First-principles data

free-standing (100) slab of polar orthorhombic (Pca21) ZrO₂ with 6 cation layers, polar axis c, 1×2 cell, bare, doped with 1 N for O and 1 F for O per 51 Å² cell, dopants in the second cation layer
functional: r2SCAN+rVV10
remark: this method missed its lab check; the doped film is only metastable; the doped film is only metastable with the dopants in the middle
segregation energy from the film's middle (negative if favorable): -0.112 eV per N

freestanding Hf₀.₅Zr₀.₅O₂ membrane with (001) faces and 6 cation layers, derived from the monoclinic P21/c polymorph, Hf and Zr in alternate planes, 2×1 cell, bare, doped with 1 N for O and 1 F for O per 53 Å² cell, dopants in the second cation layer at the face with the lower vacuum level before doping
functional: r2SCAN on r2SCAN+rVV10 geometries
remark: the same calculation in r2SCAN+rVV10 missed its lab check
segregation energy from the film's middle (negative if favorable): -0.011 eV per N